formula & symmetry & system & functional & remark & result \\
\hline
gas-phase dissociation SeMe(CF3) → SeMe + CF3 & - & - & r2SCAN-D4//ωB97X-D3(BJ) & not checked against measurements & bond dissociation energy at 0 K 2.61 eV \\
2H-tungsten diselenide & P6₃/mmc & Sn_W & DFT-HSE06 & - & distance from the Sn atom to its nearest neighbour, Se (charge -2) 2.61 Å; displacement of the Sn atom from the lattice site (charge -2) 0.05 Å \\
amorphous SiO2 on amorphous InGaZnO4 & - & In atom (bonded to 5 O at 1.99 to 2.34 Å; 2.9 Å from the defect's centre; 0.5 Å into the amorphous SiO2 from the interface) at an O vacancy with added Cl (charge +1; 0.6 Å into the amorphous InGaZnO4 from the interface) in a stack & HSE06 ΔSCF & atoms' shifts narrowly missed their lab check; one small model of the interface; includes a wider rearrangement of the stack; includes this model's interface dipole & core-level In 3d binding-energy shift (relative to the mean line inside the amorphous InGaZnO4 without the defect) 0.50 eV \\
a free-standing (110) film of 8 cation layers cut from monoclinic (P21/c) HfO2 & - & at -3% biaxial strain, bare & HSE06 on r2SCAN+rVV10 geometries & not checked against measurements; the k-mesh can miss a band edge & ionisation energy (mean of both faces) 6.61 eV; electron affinity (mean of both faces) 1.50 eV; calculated band gap (counting any surface states) 5.10 eV \\
the gas-phase dissociative ionization e⁻ + SiH(OEt)2 → SiH(OEt)⁺ + OEt + 2 e⁻ & - & - & r2SCAN-D4//ωB97X-D3(BJ) & not checked against measurements; a structure keeps a stray imaginary mode & thermochemical threshold energy at 0 K 11.41 eV \\
β-Ga2O3 & C2/m & As on O's site, threefold (two tetrahedral Ga neighbors) O site, charge -1, As relaxed off the site, no free-carrier scattering, 1e20 defects/cm³ & PBEsol (partly with r2SCAN force constants) + T-matrix and Boltzmann transport & the same calculation in r2SCAN missed its lab check on dopants that give free carriers; the defect's scattering is probably a little low; the longest shear waves are probably too slow & mean phonon-defect scattering rate from the force-constant change alone (1 THz) 1.2 ns⁻¹ \\
Ru on Al's site in a stack of amorphous Al2O3 between Ru(0001) electrodes & - & 2.0 Å from the electrode's outer plane at interface 1, at a site bonded to 3 O + 2 Ru, 10.5×10¹³ per cm² & DFT-r2SCAN & one site in one model; only its sign was checked against measurements & shift of the electron barrier (positive if the effective work function rises) 0.45 eV \\
amorphous Al2O3 with 7.2 F per nm² & - & surface Al atom (bonded to F and 4 O, and to N of the adsorbate; 1.7 Å below the adsorbate-free surface's top heavy atom) beside intact adsorbed HNMe2, coverage 0.90 per nm² & PBEsol ΔSCF on r2SCAN+rVV10 geometries & its lab check passed, but had no case like this; one small patch, and a learned potential made the glass; the surface is metastable, as it has a lower form & core-level Al 2p3/2 binding-energy shift (relative to the substrate's own line) 0.35 eV \\